DFT results

r2SCAN meta-GGA run on monoclinic CrBiO4 [#15] finished: mean distance d_avg of the 8 nearest atoms from the Cr site = 2.370 Å